{"compound": "MnPdNiGa intermetallic", "space_group": "I4̄m2", "system": "(100) surface, 7.6 Å thick film", "method": "DFT (PBEsol)", "work function [eV]": 4.50}
{"compound": "Sr₇H₁₂Br₂", "space_group": "P6̄", "system": "Cl dopant on a Br site (15-fold site), 1 out of 6", "method": "r²SCAN+D3(BJ)+SOC", "calculated widest gap near the Fermi level [eV]": 4.291, "calculated gap between filled and empty levels [eV]": 4.291}
{"compound": "ScHfRhZn intermetallic", "space_group": "F4̄3m", "system": "neutral Hf antisite on the Zn site, 32-atom cell, chemical potentials of the pure elements", "method": "r2SCAN meta-GGA", "defect formation energy [eV]": 1.89}
{"compound": "TaW2Mo2", "space_group": "R-3m", "system": "(0001) surface, 13.7 Å film", "method": "HSE03", "calculated band gap [eV]": 0.00}
{"compound": "Cd2SnGePSb3", "space_group": "P1", "method": "MS-PBEl", "calculated band gap [eV]": 0.00}
{"compound": "AuInSn intermetallic", "space_group": "F4̄3m", "system": "neutral He interstitial, 24 atoms per supercell", "method": "r2SCAN meta-GGA", "remark": "doubtful", "density of states within about 0.4 eV of the Fermi level [states/eV per atom]": 0.284}
{"compound": "Sn₂As₂Te₅", "space_group": "P3̄m1", "system": "P dopant on a Te site (next to 3 As and 3 Sn), 1 out of 20", "method": "HSE06 hybrid DFT", "calculated widest gap near the Fermi level [eV]": 0.301, "calculated gap between filled and empty levels [eV]": 0.000}
{"compound": "ScGeTaO₆", "space_group": "P4₂nm", "method": "r²SCAN+D3(BJ)", "calculated band gap [eV]": 2.92}
{"compound": "Sc2IrCrO8", "space_group": "Cmmm", "system": "neutral Ir-on-Sc antisite, 24-atom cell, from the pure elements", "method": "DFT-LDA", "remark": "doubtful: it includes the strain energy of another functional's geometry", "defect formation energy [eV]": 6.26}
{"compound": "Cd₄ZnS₄Se", "space_group": "Cm", "system": "neutral Se antisite on the Cd site (site 3 of 4), 30-atom cell, chemical potentials of the pure elements", "method": "r2SCAN meta-GGA", "defect formation energy [eV]": 3.30}
{"compound": "ZrOsAs", "space_group": "P31m", "system": "P substituting for As (next to 6 Os and 3 Zr), 1 in 9", "method": "HSE06 hybrid DFT", "substitution energy [eV]": -0.93}
{"compound": "barium silver bismuth telluride BaAgBiTe₃", "space_group": "P2₁/m", "method": "PET-OMat-S+D3(BJ) (machine-learned potential)", "bulk modulus [GPa]": 32}